Computed values

Within PBEsol at r²SCAN's lattice, Be on Ga's site next to S on As's site in CuAu-I ordered InGaAs2 (P-4m2) (In and Ga in alternate (001) planes (the real alloy is mostly random), charge 0, Cs symmetry) is found to have a Be-S bond distance at the defect in the 64-site cell with one k-point of 2.266 Å.